Within r²SCAN-L, Pt₂NbCd in P4/mmm is found to have a volume of 17 Å³/atom. Ni2SiO4 in Fd-3m (-1.5% biaxial strain in the (111) plane) was studied in rigid-ion Morse (force field), where its lowest optical phonon at the zone centre (negative if imaginary) equals 167.8 cm⁻¹. Within HSE06, Zr₂Mg₃ in R-3m (+3% biaxial strain in the (0001) plane) (remark: without LO-TO splitting) is found to have a top optical phonon of 239 cm-1. Within r²SCAN+D3(BJ)-ATM+SOC, LiZnSH in R-3m is found to have a volume of 14 Å³/atom. CaRu2GeAs in I4mm (-0.5% biaxial strain in the (100) plane) was studied in HSE06 (remark: without LO-TO splitting), where its top optical phonon equals 297 cm-1. Within r²SCAN, Mg6In2N in Fm-3m (remark: without LO-TO splitting) is found to have a top optical phonon of 448 cm-1. Within HSE06+D3(BJ), Ti₃SSe₅ in P3m1 is found to have a volume of 20 Å³/atom. GaIn₃As₃Sb in R3m was studied in PBEsol, where its elastic constant C44 equals 23.92 GPa, its Poisson's ratio (Hill average) equals 0.286, its Vickers hardness (empirical estimate) equals 4.105 GPa, its longitudinal speed of sound in a polycrystal equals 4.031 km/s, its transverse speed of sound in a polycrystal equals 2.207 km/s and its elastic Debye temperature equals 240.4 K.